According to HSE, Ta on Sn's site next to a vacancy of Sn in rutile SnO2 (P42/mnm) (charge -2, spin 1/2, about C1 symmetry, nucleus: Sn with 6 O at 2.05 to 2.08 Å, 3.98 Å from the atom with the most spin) (remark: the isotropic part lacks core polarization) has a ¹¹⁹Sn isotropic hyperfine parameter of 21.4 MHz and an axial component b of the tin-119 hyperfine tensor (A∥ = A<sub>iso</sub> + 2b) of -0.28 MHz.